{"compound": "thallium bismuth telluride TlBiTe2", "space_group": "R-3m, #166", "system": "carriers: electrons", "method": "HSE06 with spin-orbit coupling where it matters, at 300 K", "density-of-states mass of the electrons in HSE06 [mₑ]": 0.21}